Simulation summary

Calculations on Si: the Si(001) surface with 1 P and 1 H added, and 3 Si removed, structure d0af3b with our DFT code (PBEsol) yield an energy relative to the starting structure of -0.15 eV. Calculations on GaP with a thickness of 1.5 µm and a doping concentration of 5 × 10¹⁵ cm⁻³ with VASP (PBE) (remark: an upper limit) yield a log₁₀ of the tunnelling current density Jt at the breakdown voltage of -20 A/cm². With HSE, we obtain for KGeSiH (space group P3m1) a calculated minimum direct energy gap of 2.34 eV. Calculations on H|Ge1Si1|F at +1.8% strain with 5×10¹² electrons per cm² with VASP (PBE, rigid bands) yield an energy-gap Stark shift of 9 meV. With GGA-PBE, we obtain for LiW2P3 (space group P6_3/mmc) (no spin) a calculated E_gap of 0.0 eV. With r²SCAN, we obtain for the (010) surface of CrB-type CaSi (space group Cmcm) a work function of 1.9 eV. With HSE, we obtain for NaInSe2 (space group R-3m) a calculated minimum direct energy gap of 2.11 eV. With r²SCAN, we obtain for Hf2Hg2O (space group P-3m1) a ρ of 14.52 g/cc, an energy relative to competing phases of 252 meV per atom, a cohesive energy per atom of 4.29 eV/atom and a density of states at the Fermi level of 0.45 per eV per atom. With our DFT code (PBEsol), we obtain for ZrO2: monoclinic ZrO2 with 2 O, 1 Si and 1 H added, and 1 Zr removed, in charge state −1, structure 38af7c an energy relative to the starting structure of -0.03 eV. With r²SCAN, we obtain for OsAl (space group Pm-3m) a ρ of 13.40 g/cc, a cohesive energy per atom of 6.30 eV/atom and a density of states at the Fermi level of 0.619 per eV per atom. In experiments on it, the density is 13.288 g/cm³ (X-ray). Calculations on HfRh3B4 (space group P6_3/m) with r²SCAN yield a volume of 11 A^3/atom. With r2SCAN+rVV10, we obtain for CoCl2 (space group P-3m1) a formation enthalpy of -1.1 eV/atom. When CoCl2 (CdCl2 type, R-3m) is measured, the formation enthalpy is -313 kJ/mol. Calculations on Mg2Ni2Si (space group Immm) with r²SCAN yield an energy relative to competing phases of 52 meV per atom and a density of states at the Fermi level of 0.37 per eV per atom. With r²SCAN, we obtain for a (11-21)-oriented KIr3Ga2 surface (space group P6/mmm) a surface energy per unit area of 1.1 J/m². Calculations on RbBaPt4 (space group F-43m) with r2SCAN+rVV10 yield a ρ of 13.56 g/cc, an energy relative to competing phases of -5 meV per atom, a cohesive energy per atom of 5.14 eV/atom and a density of states at the Fermi level of 0.28 per eV per atom. With HSE06+D3, we obtain for Rb2Ca2Mg3(CO3)6 (space group R-3) a calculated E_gap of 6.3 eV.